Ti (P63/mmc), Li on Ti's site at the I2 stacking fault on (0001); PBEsol on r2SCAN geometries (remark: not checked against measurements); segregation energy (on the site nearest the fault plane, negative if bound) -0.087 eV
zinc telluride (ZnTe) (F-43m, no. 216), Cl_Te at the (111) CTB, twinned by rotation, not reflection, net charge +1; HSE06 on r2SCAN geometries (remark: not checked against measurements); segregation energy (on the site nearest the fault plane, negative if bound, from the side of the polar fault on which the guest's energy is lower) -0.011 eV
one Ag atom filling a single Si vacancy in the top atomic layer of the Si-terminated (011) facet of IrSi, lattice parameters b < a < c; rev-vdW-DF2 (remark: this method missed its lab check on pure metals; reference state: a whole plane shifted sideways, so it may depend on the slab's size); segregation energy (from the like site 4.5 Å deep, negative if this site is favored) -1.62 eV
copper (Cu) (Fm-3m, no. 225), titanium replacing copper at the intrinsic stacking fault on the (111) plane; r²SCAN (remark: not checked against measurements); segregation energy (on the site nearest the fault plane, negative if bound) 0.003 eV; segregation energy (on the lowest site near the fault, negative if bound) -0.020 eV
columbium (Nb) (Im-3m, no. 229), Mo_Nb at the (112) CTB, after a lateral shift from the ideal structure; RPBE on r2SCAN geometries (remark: not checked against measurements); segregation energy (on the site nearest the fault plane, negative if bound) 0.150 eV; segregation energy (on the lowest site near the fault, negative if bound) 0.029 eV
Ru (P63/mmc), Sn on Ru's site at the I1 stacking fault on (0001); r²SCAN (remark: not checked against measurements; the reference site may not be converged); segregation energy (on the site nearest the fault plane, negative if bound) -0.539 eV
Si substituting for one Co atom at a depth of 0.1 Å in Co/Si-terminated CoSi(100); RPBE on rescaled rev-vdW-DF2 geometries (remark: the same calculation in rev-vdW-DF2 missed its lab check on pure metals; run without spin, though it may be magnetic); segregation energy (from the like site 4.3 Å deep, negative if this site is favored) -1.90 eV
Si (P63/mmc), Ti on Si's site at the I3 (T2) stacking fault on (0001), charge 0; HSE06 on r2SCAN geometries (VASP) (remark: not checked against measurements); segregation energy (on the site nearest the fault plane, negative if bound) 0.074 eV; segregation energy (on the lowest site near the fault, negative if bound) 0.062 eV
gallium mononitride (GaN) (P6_3mc, no. 186), silicon at a substitutional nitrogen site at the extrinsic stacking fault on the (0001) plane, charge state -1; r²SCAN (remark: not checked against measurements); segregation energy (on the site nearest the fault plane, negative if bound, from the side of the polar fault on which the guest's energy is lower) -0.032 eV; segregation energy (on the lowest site near the fault, negative if bound, from the side of the polar fault on which the guest's energy is lower) -0.063 eV
rhodium aluminide (RhAl) (Pm-3m, no. 221), Mg substituting for Rh at the (110) antiphase boundary, fault vector 1/2[1-11], slid laterally off the ideal configuration; PBEsol on r2SCAN geometries (remark: not checked against measurements); segregation energy (on the site nearest the fault plane, negative if bound) -1.163 eV
cadmium(II) telluride (CdTe) (F-43m, no. 216), Li interstitial at the (111) CTB, twinned by rotation, not reflection, net charge +1; PBEsol on r2SCAN geometries (remark: not checked against measurements); segregation energy (on the lowest site in the fault, negative if bound, from the side of the polar fault on which the guest's energy is lower) 0.090 eV; segregation energy (on the lowest site near the fault, negative if bound, from the side of the polar fault on which the guest's energy is lower) -0.002 eV
gold (Au) (Fm-3m, no. 225), Fe_Au at the (111) CTB; RPBE on r2SCAN geometries (remark: not checked against measurements; an electronic state is unsure); segregation energy (on the site nearest the fault plane, negative if bound) 0.047 eV; segregation energy (on the lowest site near the fault, negative if bound) 0.012 eV
InN (P63mc), As on N's site at the inversion domain boundary of the type IDB* on (10-10), charge 0; r²SCAN (remark: not checked against measurements); segregation energy (on the site nearest the fault plane, negative if bound) 0.106 eV; segregation energy (on the lowest site near the fault, negative if bound) -0.012 eV
titanium disilicide (TiSi2) (Fddd, no. 70), S substituting for Si at the (001) stacking fault, R = 1/4[110], b < a < c setting; r²SCAN (remark: not checked against measurements); segregation energy (on the site nearest the fault plane, negative if bound) -0.164 eV
molybdenum (Mo) (Im-3m, no. 229), Pd substituting for Mo at the unstable stacking fault for 1/2[1-11] slip on (110); PBEsol on r2SCAN geometries (remark: not checked against measurements); segregation energy (on the site nearest the fault plane, negative if bound) -0.882 eV
GaP (F-43m), Mn on Ga's site at the coherent twin boundary on (111), a rotation twin, charge -1; r²SCAN (remark: not checked against measurements); segregation energy (on the site nearest the fault plane, negative if bound, from the side of the polar fault on which the guest's energy is lower) -0.019 eV
germanium (Ge) (Fd-3m, no. 227), thallium at a substitutional germanium site at the extrinsic stacking fault on the (111) plane, charge state -1; PBEsol on rescaled r2SCAN geometries (VASP) (remark: not checked against measurements); segregation energy (on the site nearest the fault plane, negative if bound) 0.020 eV; segregation energy (on the lowest site near the fault, negative if bound) -0.024 eV
carborundum (SiC) (F-43m, no. 216), gallium replacing silicon at the intrinsic stacking fault on the (111) plane, charge state -1; r2SCAN (VASP) (remark: not checked against measurements; uncertain by about 0.01 eV from the potential step across the fault); segregation energy (on the site nearest the fault plane, negative if bound, from the side of the polar fault on which the guest's energy is lower) 0.078 eV; segregation energy (on the lowest site near the fault, negative if bound, from the side of the polar fault on which the guest's energy is lower) -0.028 eV
ruthenium monoaluminide (RuAl) (Pm-3m, no. 221), Ga substituting for Ru at the (112) antiphase boundary, fault vector 1/2[11-1], slid laterally off the ideal configuration; r²SCAN (remark: not checked against measurements); segregation energy (on the site nearest the fault plane, negative if bound) -0.525 eV
AlAs (F-43m), Ga on Al's site at the intrinsic stacking fault on (111), charge 0; r²SCAN (remark: not checked against measurements); segregation energy (on the site nearest the fault plane, negative if bound) 0.009 eV; segregation energy (on the lowest site near the fault, negative if bound) 0.002 eV; change in the fault energy per 1% of sites (estimated for a dilute random solution) 0.2 mJ/m²
O in place of one Ni atom 0.5 Å below the Ni/Si-terminated NiSi(111) surface, axes b < a < c, O relaxes off the site; RPBE on rescaled rev-vdW-DF2 geometries (remark: the same calculation in rev-vdW-DF2 missed its lab check on pure metals; reference state: a whole plane shifted sideways, so it may depend on the slab's size); segregation energy (from the like site 4.0 Å deep, negative if this site is favored) -1.92 eV
single bromine atom substituted into the tungsten lattice 3.1 Å beneath the (100) face; BEEF-vdW on rescaled rev-vdW-DF2 geometries (remark: the same calculation in rev-vdW-DF2 missed its lab check on pure metals; reference state: run without spin, though it may be magnetic); segregation energy (from the like site 4.6 Å deep, negative if this site is favored) -0.57 eV
F in place of one Ni atom 0.7 Å below the Ni-terminated δ-Ni2Si(100) surface, axes b < a < c, F relaxes off the site; rev-vdW-DF2 (remark: this method missed its lab check on pure metals); segregation energy (from the like site 3.8 Å deep, negative if this site is favored) -2.96 eV
one boron atom incorporated on the niobium sublattice of NbSi2 at 0.7 Å below the silicon-terminated (10-12) face, B moves off-site on relaxation; rev-vdW-DF2 (remark: this method missed its lab check on pure metals; metastable, as the impurity lies over 1 eV lower away from the site; reference state: metastable, as the impurity lies lower away from the site); segregation energy (from the like site 4.1 Å deep, negative if this site is favored) -1.56 eV